DFT results

Calculations on Pt6SeS5Te6 (space group P31m) with r²SCAN+D3(BJ) yield a formation energy from the elements of -0.39 eV per atom.